{"compound": "Fe4 Ga1 In1 Ni2", "space_group": "P-4m2", "method": "r2SCAN meta-GGA", "magnetic moment per atom [μB/atom]": 1.4}
{"compound": "Cr1 O3 Si1", "space_group": "Pmma", "system": "magnetic configuration: parallel", "method": "optB86b-vdW+U", "magnetic moment per atom [μB/atom]": 0.8}